First-principles data

Q: What does r²SCAN+rVV10 shifted to the HSE06 gap give for Fr₂Rh₃S₄ (Fmmm, orthorhombic)?
A: The refractive index along the a axis at 589 nm is 3.49, the index of refraction along b at a wavelength of 589 nm is 3.44 and the real part of the refractive index for E ∥ c at 589 nm is 2.59.

Q: What does r²SCAN+U give for Cr₂O₃ (R3̄, rhombohedral)?
A: The m*_DOS (electrons) is 4.2 mₑ, the conduction-band effective DOS at 300 K is 2.2e+20 per cm³, the energy distance to the next-lowest conduction band with the same spin orientation is 0.00 eV, the separation between E_c↑ and E_c↓ is 0.57 eV, the effective mass of holes is 3.4 mₑ and the valence band DOS mass is 4.5 mₑ.

Task: estimate the DFT-r2SCAN result for CsBS₃O₁₁ (P2₁/c, monoclinic).
Answer: shear modulus of elasticity 6.9 GPa, Young's modulus of elasticity 17.4 GPa, Poisson's ratio ν 0.27, crystal density 2.80 g/cm^3, modulus of hydrostatic compression 12.0 GPa and universal anisotropy factor A_U 1.4

Task: estimate the DFT-r2SCAN result for Ca₂CoCu₃Ge₄ (P4̄m2, tetragonal).
Answer: Co 3d orbital occupancy per atom 7.8, centre of gravity of the occupied Co 3d states with respect to the Fermi energy -2.46 eV, Cu 3d orbital occupancy per atom 9.7, centre of gravity of the occupied Cu 3d states with respect to the Fermi energy -3.58 eV, Ge 4s orbital occupancy per atom 1.6 and centre of gravity of the occupied Ge 4s states with respect to the Fermi energy -8.73 eV

Task: estimate the DFT-r2SCAN result for Zr₅Al₂C₃ (R3̄m, rhombohedral).
Answer: avg. Im ε_inter for λ from 800 to 2500 nm 23

Q: What does DFT-r2SCAN give for TiTaGaC (P6₃mc, hexagonal)?
A: The N(E_F) is 0.27 per eV per atom.

Task: estimate the DFT-r2SCAN result for Pa (Fm-3m).
Answer: unscreened plasma frequency 8.44 eV, RMS Fermi velocity 6.69 ×10⁵ m/s and λ × ρ_0 4.78 ×10⁻¹⁶ Ω m²

Task: estimate the DFT-r2SCAN result for cubic NiP₂.
Answer: Ni 3d orbital occupancy per atom 8.7, centre of gravity of the occupied Ni 3d states with respect to the Fermi energy -3.18 eV, P 3p orbital occupancy per atom 3.5 and centre of gravity of the occupied P 3p states with respect to the Fermi energy -4.13 eV

Q: What does r²SCAN+rVV10 give for GaSnSe2 (I4/mcm)?
A: The DOS at the Fermi level (SOC included) is 0.30 per eV per atom.

Task: estimate the DFT-r2SCAN result for La6Ir2C (P21/c).
Answer: orbital-resolved DOS at E_F for La 5d (eV⁻¹ per La atom) 0.96, orbital-resolved DOS at E_F for La 4f (eV⁻¹ per La atom) 0.087, orbital-resolved DOS at E_F for Ir 5d (eV⁻¹ per Ir atom) 0.30 and orbital-resolved DOS at E_F for C 2p (eV⁻¹ per C atom) 0.26

Q: What does DFT-HSE06 give for Ba₃Ga₂Sb₄ (C2/m, monoclinic)?
A: The computed energy band gap is 0.00 eV.

Task: estimate the DFT-HSE06 result for Tl2CuF4 (I4/mmm).
Answer: computed energy band gap 3.57 eV